DFT-r2SCAN run on Ca2InAl (Fm-3m) finished: L* (CIELAB colour) = 80, CIELAB a* = 7, yellowness (b*) = -4, chroma in the CIE L*a*b* colour space = 8
DFT-r2SCAN run on BaPd4BiAs2 (P4/mmm) finished: L* (CIELAB colour) = 78, CIELAB a* = 5, yellowness (b*) = 15, chroma in the CIE L*a*b* colour space = 16
r2SCAN+rVV10 run on SrCa2N (R-3m) finished: L* (CIELAB colour) = 68, CIELAB a* = 4, yellowness (b*) = 21, chroma in the CIE L*a*b* colour space = 21
DFT-r2SCAN run on HfTi4Cu (P4/mmm) finished: L* (CIELAB colour) = 81, CIELAB a* = -1, yellowness (b*) = 10, chroma in the CIE L*a*b* colour space = 10